Calculated properties

PBEsol gives HfZr2 intermetallic (P6/mmm) (under biaxial strain of -1.5% in the (0001) plane) (remark: without LO-TO splitting) a highest-frequency Γ mode without LO–TO splitting of 175 1/cm.
mBEEF gives KLi2SbSe4 (I-42m) a cell volume per atom of 28 A^3/atom.
PET-OMAD-S (machine-learned potential) predicts that PdPt3Zn4 intermetallic (P4/mmm) has an elastic stiffness constant C44 of 81.87 GPa, a ν_H of 0.335, a longitudinal sound speed in the polycrystalline material of 4.311 km s⁻¹, a transverse wave speed c_T in a polycrystalline solid of 2.149 km s⁻¹ and an elastic-constant Debye temperature T_D of 298.8 K.
PBEsol gives the strontium titanium tin oxide Sr3Ti2SnO9 (P-3m1) (ε_[11-20] = -3.6%, uniaxial) a lowest zone-center optical phonon frequency (negative if imaginary) of -66.54 1/cm, an average high-frequency dielectric constant of 5.324 and a mean long-wavelength refractive index of 2.307.